1. As-site vacancy near the interface of Al₂O₃ atop As-terminated In₀.₅Ga₀.₅As(001), depth 6.8 Å into In₀.₅Ga₀.₅As from interface 1 (top As-terminated In₀.₅Ga₀.₅As(001)/Al₂O₃ interface), bonded to 2 Ga and 2 In: HISS (remark: one site in one model; one charge is only metastable; the defect moves or rebonds away from this site; not converged with the cell's size; the same calculation in HSE06 missed its lab check) ε(-1/-3) − E_VBM, In₀.₅Ga₀.₅As 1.11 eV